DFT results

Compound  Space group  Functional  Remark  Result
Cr4AlGa  Cmmm  r2SCAN meta-GGA  -  ρ_calc 6.891 g/cm3; mean nearest-neighbor separation 2.437 Å; unit cell dimension a 4.139 Å; b-axis length 8.570 Å; c 4.140 Å; average nearest-neighbor distance at the 9-coordinate Cr site 2.504 Å
Cr-Ru-Fe compound CrRuFe2  P4/mmm, tetragonal  DFT (PBEsol)  doubtful  unit cell dimension a 3.548 Å; c 3.615 Å; ρ_calc 9.661 g/cm3; mean nearest-neighbor separation 2.509 Å; minimum first-shell distance around Fe 2.509 Å; maximum distance from Fe to its first-shell neighbors 2.533 Å